Calculations on SnSi3Ge2N8 (space group #6) with PBEsol yield a ΔE_mix vs. Pm SnGe5N8 and Pm SnSi5N8 of 10.47 meV atom⁻¹.